First-principles data

DFT (r2SCAN) run on Bi2Mg6N(111) slab in Fm-3m, cubic, 5.2 Å film finished: surface energy σ = 0.6 J m-2
MVS run on BaP2V2 in I4/mmm, tetragonal, S-for-P substitution (S_{P}), 1 in 10 finished: D(E) averaged from about 0.4 eV below to about 0.4 eV above E_F = 0.629 states/eV per atom
DFT (PBEsol) run on scheelite-type lutetium orthovanadate(101) slab in I41/a, tetragonal, 4.5 Å film finished: electron affinity (EA) = 3.7 eV
PET-MAD-S 1.6 (machine-learned potential) run on ordered Ba0.5Sr0.25Ca0.25Se0.5S0.5 in P2/m, monoclinic finished: arithmetic mean of the Voigt and Reuss shear moduli = 29.97 GPa, isotropic Young's modulus in the Voigt–Reuss–Hill (VRH) scheme = 74.14 GPa, max. Γ phonon freq. (computed cell) = 224.7 cm^-1, mixing energy relative to Ba2SrCaSe4 and Ba2SrCaS4 in the P2/m structure = 8.157 meV atom⁻¹, Poisson's ratio (Voigt–Reuss–Hill average) = 0.237, longitudinal sound speed in the polycrystalline material = 4.536 km s⁻¹